Computed values

wurtzite Zn0.67Mg0.33O with silicon substituted on 2.08% of cation sites and a compensating cation-vacancy concentration of 2.08% of cation sites, zero pressure, one Zn30Mg16SiO48 SQS by hybrid DFT (HSE06) (remark: the same calculation in r2SCAN+rVV10 missed its lab check) => optical dielectric constant normal to the c-axis 3.28, ε_∞ parallel to c 3.34
wurtzite ZnO with Na on 8.33% of the cation sites and Sc on 8.33% of the cation sites, stress-free, one quasi-random Zn40Na4Sc4O48 cell by DFT-PBEsol (remark: the same calculation in r2SCAN+rVV10 missed its lab check) => optical dielectric constant normal to the c-axis 4.70, ε_∞ parallel to c 4.76
wurtzite AlN containing 8.33 at.% iron relative to total cations, zero pressure, one Al44Fe4N48 SQS by DFT (r2SCAN) (remark: the same calculation in r2SCAN+rVV10 missed its lab check) => optical dielectric constant normal to the c-axis 4.55, ε_∞ parallel to c 4.77